First-principles data

## tetragonal Ti2PdNiZn2In2 (space group P-4m2, tetragonal)
MACE-MPA-0 (machine-learned potential) results
remark: without LO-TO splitting
maximum zone-center phonon frequency (no LO-TO splitting): 236 cm^-1

## La2S2Te (space group Immm)
GGA-PBEsol results
remark: without LO-TO splitting
maximum zone-center phonon frequency (no LO-TO splitting): 264 cm^-1

## orthorhombic PbCd3Se3Te (space group Pmm2, orthorhombic), +3% (010) biaxial strain, out-of-plane dimension fixed
B3LYP results
calculated E_g (direct): 2.596 eV

## rhombohedral Y2PdZnO6 (space group R-3, rhombohedral)
r²SCAN results
enthalpy of formation: -2.4 eV per atom

## Sc2CaSnO6 (space group R3)
HSE06 results
calculated E_g (direct): 5.443 eV

## monoclinic Rb2CuAgZn2Se4 (space group C2/m, monoclinic), under uniaxial strain of -2.4% in the [100] direction
DD-r2SCANH results
calculated band gap: 3.3 eV

## Ca2NiPd (space group Immm)
WC results
DOS within ~0.4 eV of E_F: 0.482 states/eV per atom

## hexagonal Lu4SnC2P (space group P-6m2, hexagonal)
r²SCAN results
DOS within ~0.2 eV of E_F: 0.248 states/eV per atom
Hill shear modulus: 60.13 GPa
modulus of elasticity (Hill average): 148.3 GPa
C11: 168.5 GPa
C12: 69.73 GPa
C13: 39.31 GPa